Computed values

PET-OMat-S (machine-learned potential) run on zinc-blende BeS (F-43m), -1.5% (111) biaxial strain finished: volume = 14.2 Å³ per atom
PET-OMat-S (machine-learned potential) run on In5BAs2Sb4 (P3m1) finished: volume = 31.7 Å³ per atom
r2SCAN+D3(BJ)-ATM run on CsKLiInCl6 (P3m1) finished: volume = 27.3 Å³ per atom
r2SCAN+D3(BJ)-ATM run on In7As2Sb5 (R3m) finished: volume = 32.9 Å³ per atom
PBEsol run on Na2HgBr3Cl (Cm) finished: volume = 28.8 Å³ per atom
HSEsol run on CuAl2-type RhZr2 finished: volume = 19.4 Å³ per atom
HSEsol run on IrRhPt10 (I4/mmm), P = 4.5 GPa finished: volume = 14.4 Å³ per atom
HSE12s run on Sn2Si2Ge3C (Cmm2) finished: volume = 21.1 Å³ per atom
MS-PBEl run on Ta3Ir5 (Amm2) finished: volume = 15.1 Å³ per atom
HSE06 run on LaPdP (F-43m) finished: volume = 22.7 Å³ per atom
PBEsol run on GaSnO2 (R-3m) finished: volume = 13.3 Å³ per atom
r2SCAN run on L21 TaNi2Al finished: volume = 13.1 Å³ per atom